DFT results

LiMg2Pt (Fm-3m) by DFT-r2SCAN => width of the hyperbolic range of photon energy 0.00 eV, chroma C* 11, lightness L* 89, redness a* -2, yellowness b* 10, least plasma energy over polarisations 6.92 eV
C16 RhZr2 by r2SCAN+rVV10 => width of the hyperbolic range of photon energy 0.00 eV, chroma C* 6, lightness L* 81, redness a* -2, yellowness b* 5, least plasma energy over polarisations 3.64 eV
CuSb3Zr2 (P-4m2) by DFT-r2SCAN => width of the hyperbolic range of photon energy 0.06 eV, chroma C* 2, lightness L* 71, redness a* 2, yellowness b* 0.00, least plasma energy over polarisations 1.79 eV
MgNbPt (F-43m) by DFT-r2SCAN => width of the hyperbolic range of photon energy 0.00 eV, chroma C* 10, lightness L* 85, redness a* -7, yellowness b* 7, least plasma energy over polarisations 4.15 eV